Computed values

clean Ru(0001) surface, surface Ru atom (bonded to 9 Ru, and to Hf of the adsorbate; 0.1 Å below the adsorbate-free surface's top heavy atom) beside intact adsorbed Hf(OtBu)4, at a coverage of 0.63/nm² / RPBE ΔSCF on r²SCAN+rVV10 geometries (remark: its lab check passed, but had no case like this) / Ru 3d5/2 core-level binding energy (CLBE, Fermi-level reference, aligned to one measured peak): 279.52 eV / Ru 3d5/2 binding energy shift relative to the substrate peak: -0.48 eV